Computed values

Formula	Symmetry	System	Theory	Remark	Result
ordered Zr₀.₂₅Ti₀.₇₅	Pm3̄m, #221	-	DFT (PBEsol)	-	N(E) within ~0.4 eV of EF 1.582 states/eV per atom; highest Gamma-point phonon wavenumber of the calculated cell 230.4 cm^-1; mixing enthalpy (reference states: Zr and Ti, both in space group Fm3̄m) 28.28 meV/atom
AgBr₂Cl₂Cu	C2, #5	-	DFT-LDA	not the ground state	N(E) within ~0.4 eV of EF 0.819 states/eV per atom; highest spin magnetic moment among all atomic sites 0.000 Bohr magnetons
Al₃BP₃Sb	Pmm2, #25	keeping the Al₃BP₃As lattice	HSE03+SOC	-	N(E) within ~0.4 eV of EF 0.054 states/eV per atom
C₂Ge₃La₂SiW₄	I4mm, #107	uniaxial strain ∥ [110]: +1.6%, transverse dimensions constant	DFT-LDA	-	N(E) within ~0.4 eV of EF 0.482 states/eV per atom
BaCo₂N₂Pd₂Sr₃	Fmmm, #69	-	DFT-LDA	-	N(E) within ~0.4 eV of EF 0.482 states/eV per atom
CoGe	Pnma	-	DFT-LDA	-	N(E) within ~0.4 eV of EF 0.858 states/eV per atom
Ag₃La₄Pd₂Zn₃	Fmm2, #42	-	DFT (PBEsol)	-	N(E) within ~0.4 eV of EF 0.706 states/eV per atom
Se₆Sn₃TaTe₂	P2/m, #10	-	rVV10	-	N(E) within ~0.4 eV of EF 0.344 states/eV per atom; VRH shear modulus G 15.85 GPa; modulus of elasticity (Hill average) 40.87 GPa; Poisson's ratio (Voigt–Reuss–Hill average) 0.289
CrMo₂V₂	I4mm, #107	-	hybrid DFT (HSE06)	-	N(E) within ~0.4 eV of EF 0.528 states/eV per atom; highest Gamma-point phonon wavenumber of the calculated cell 334.9 cm^-1
CaMg2Pd2	I4/mmm	-	DFT (PBEsol)	-	N(E) within ~0.4 eV of EF 0.371 states/eV per atom; highest Gamma-point phonon wavenumber of the calculated cell 329.0 cm^-1
Ti2IrPtGe2	P-4m2	-	DFT (r2SCAN)	-	N(E) within ~0.4 eV of EF 0.840 states/eV per atom; VRH shear modulus G 50.94 GPa; modulus of elasticity (Hill average) 139.1 GPa; highest Gamma-point phonon wavenumber of the calculated cell 283.3 cm^-1; excess enthalpy over a mechanical mixture of F4̄3m TiPtGe and F4̄3m TiIrGe -3.701 meV/atom; Poisson's ratio (Voigt–Reuss–Hill average) 0.365
Al₄C₂MnRe₃Y₂	Fmmm, #69	-	PBEsol+SOC	-	N(E) within ~0.4 eV of EF 0.540 states/eV per atom; highest spin magnetic moment among all atomic sites 1.633 Bohr magnetons; highest atom-resolved orbital moment mL in absolute value 0.068 Bohr magnetons